- rhombohedral AgNS3 [No. 160]: DFT-HSE06 calculated band-gap energy 0.0 eV
- LaTeSe2O [P4/nmm]: SevenNet-l3i5 (machine-learned potential) elastic stiffness coefficient c44 13.70 GPa, Hill-averaged Poisson ratio 0.343, longitudinal sound velocity vl (polycrystalline) 3.725 km/s, isotropic aggregate VS 1.821 km/s, Debye temperature ΘD from the average sound velocity 210.3 K
- tetragonal VPd2Au [No. 123]: DFT (LDA) DOS within ~0.2 eV of EF 0.870 states/eV per atom, average band velocity magnitude at EF 4.182 10⁵ m/s
- trigonal CaLuNi2As2 [No. 164]: PET-OMat-S (machine-learned potential) K0 87 GPa
- orthorhombic Al2Ga2SbAs3 [No. 25], +0.75% isotropic strain within the (001) plane: DD-RSH-CAM calculated band-gap energy 1.2 eV
- trigonal YAgSe2 [No. 164]: DFT-HSE06 elastic stiffness coefficient c13 33.86 GPa, elastic stiffness coefficient c33 95.55 GPa, elastic stiffness coefficient c44 6.73 GPa, Hill-averaged Poisson ratio 0.376, longitudinal sound velocity vl (polycrystalline) 3.583 km/s, isotropic aggregate VS 1.600 km/s
- orthorhombic B4PAs2Sb [No. 25], +0.5% isotropic strain within the (100) plane: PET-OMat-S (machine-learned potential) average κL at 300 K 173.3 W/m-K, mean phonon thermal conductivity κph at 300 K, excluding phonon-isotope scattering 199.7 W/m-K
- trigonal SrIrRhS6 [No. 149]: DFT-PBEsol (remark: without LO-TO splitting) maximum zone-center phonon frequency (no LO-TO splitting) 356 cm-1
- hexagonal CaNiSi2 [No. 194]: SOGGA (remark: without LO-TO splitting) maximum zone-center phonon frequency (no LO-TO splitting) 363 cm-1
- orthorhombic CsRb3TeHI [No. 44], sheared by +1.5% between the [100] and [010] axes: DD-PBE0 calculated direct band gap 3.901 eV
- tetragonal Ti3MoNi2 [No. 123]: PET-OMat-S (machine-learned potential) elastic stiffness coefficient c44 36.70 GPa, Hill-averaged Poisson ratio 0.367, longitudinal sound velocity vl (polycrystalline) 5.589 km/s, isotropic aggregate VS 2.560 km/s, Debye temperature ΘD from the average sound velocity 353.2 K
- RhCu4Al5 [P4/m]: DFT-PBEsol K0 148 GPa
- monoclinic Nb2S5 [No. 15]: DFT (LDA) calculated band-gap energy 0.0 eV
- orthorhombic ordered Ta1.5Nb2.5Pt [No. 38]: DFT-r2SCAN DOS within ~0.4 eV of EF 0.994 states/eV per atom, max. Γ phonon freq. (computed cell) 225.7 cm-1, formation energy referenced to the Fmmm phases of Nb4Pt and Ta4Pt 3.237 meV atom⁻¹
- LuSc3O6 [R3]: DFT-HSE06 (remark: doubtful) hole effective mass mh* harmonically averaged over directions 1.276 m₀
- BiRhI6 [C2], -0.75% uniaxial strain along [100]: HSE06+D3(BJ) frequency of the lowest Γ-point optical mode (negative values denote imaginary frequencies) 21.38 cm-1
- Sn2PbSi [P3m1]: DFT-PBEsol elastic stiffness coefficient c33 89.16 GPa, elastic stiffness coefficient c44 17.14 GPa, Hill-averaged Poisson ratio 0.306, longitudinal sound velocity vl (polycrystalline) 3.390 km/s, isotropic aggregate VS 1.793 km/s, Debye temperature ΘD from the average sound velocity 187.7 K
- orthorhombic In5NP3As [No. 44]: PET-OMAD-S (machine-learned potential) (remark: without LO-TO splitting) maximum zone-center phonon frequency (no LO-TO splitting) 402 cm-1
- tetragonal Fe2CoNiPd4P4 [No. 121]: r2SCAN-L formation energy -0.5 eV/atom
- Be2RuH6 [Fm-3m]: RPA@r2SCAN formation energy 0.2 eV/atom
- monoclinic ordered Sn0.25Si0.75 [No. 8], (001) plane strained biaxially by +3%, remaining dimensions unchanged: r2SCAN-L calculated direct band gap 0.741 eV
- Ga4SiGe3P4 [Cm]: DFT-r2SCAN mean bond length between the Ga site and its 4 nearest neighbours 2.387 Å
- rhombohedral CdScAsS [No. 160]: DFT-HSE06 cell volume per atom 27 A^3/atom
- In2Al5As4Sb3 [R3m]: DFT-PBEsol cell volume per atom 27 A^3/atom